Computed values

Within r²SCAN+rVV10, C$_9$H$_4$CoN$_2$O$_4$ (P2$_1$/c) is found to have a shortest N–H bond length of 1.03 Å, a shortest C–H bond length of 1.08 Å, a shortest C–O bond length of 1.23 Å, a shortest C–N bond length of 1.33 Å, a minimum C–C interatomic distance of 1.39 Å and a shortest Co–O bond length of 1.96 Å.
InNaTe (Cmcm) was studied in r²SCAN+rVV10, where its minimum In–In interatomic distance equals 2.81 Å, its shortest In–Te bond length equals 2.92 Å and its shortest Na–Te bond length equals 3.17 Å.
Ga$_2$In$_6$PtO$_8$ (Fm$\bar{3}$m) was studied in DFT (r2SCAN), where its shortest Ga–O bond length equals 1.89 Å, its shortest In–O bond length equals 2.26 Å and its shortest Pt–In bond length equals 2.54 Å.
GaZn$_2$SrGe (I4mm) was studied in DFT (r2SCAN), where its shortest Ga–Ge bond length equals 2.54 Å, its shortest Zn–Ga bond length equals 2.57 Å and its shortest Sr–Ge bond length equals 3.28 Å.
Cs2TlCd2Br7 (I4/mmm) was studied in r²SCAN+rVV10, where its shortest Cd–Br bond length equals 2.70 Å, its shortest Cs–Br bond length equals 3.58 Å and its shortest Tl–Br bond length equals 3.71 Å.
Within DFT (r2SCAN), IrCoRbS$_3$ (P2$_1$/m) is found to have a shortest Co–S bond length of 2.23 Å, a shortest Ir–S bond length of 2.37 Å and a shortest Rb–S bond length of 3.29 Å.
Ba5Co5O13F (Cc) was studied in r²SCAN+U, where its shortest Co–O bond length equals 1.76 Å, its shortest Ba–F bond length equals 2.64 Å and its shortest Ba–O bond length equals 2.70 Å.
Sc$_4$Au$_3$AcO$_{12}$ (Im$\bar{3}$) was studied in DFT (r2SCAN), where its shortest Au–O bond length equals 2.03 Å, its shortest Sc–O bond length equals 2.12 Å and its shortest Ac–O bond length equals 2.74 Å.
Within DFT (r2SCAN), TaAuF$_6$ (R$\bar{3}$) is found to have a shortest Ta–F bond length of 1.91 Å and a shortest Au–F bond length of 2.49 Å.
Within DFT (r2SCAN), dugganite-type V$_2$Zn$_3$Pb$_3$TeO$_{14}$ is found to have a shortest V–O bond length of 1.68 Å, a shortest Te–O bond length of 1.93 Å, a shortest Zn–O bond length of 1.93 Å and a shortest Pb–O bond length of 2.34 Å.
Within DFT (r2SCAN), Zn$_2$PdMgY$_4$ (R$\bar{3}$m) is found to have a shortest Y–Pd bond length of 2.91 Å, a shortest Y–Zn bond length of 3.00 Å and a shortest Y–Mg bond length of 3.19 Å.
Within DFT (r2SCAN), IrCoKS$_3$ (P2$_1$/m) is found to have a shortest Co–S bond length of 2.23 Å, a shortest Ir–S bond length of 2.37 Å and a shortest K–S bond length of 3.16 Å.